Simulation summary

r²SCAN predicts that orthorhombic Ca6Cu2Zn intermetallic in Immm has a states at the Fermi level of 0.87 per eV per atom.
r²SCAN+rVV10 gives tetragonal Rb3Sb2OCl10 in I4/mmm a states at the Fermi level of 0.25 per eV per atom.